| Compound | System | Method | Dipole moment [D] |
|---|---|---|---|
| gaseous TeHBr | name: bromohydridotellurium | ωB97M-V without VV10//ωB97X-D3(BJ) | 1.51 |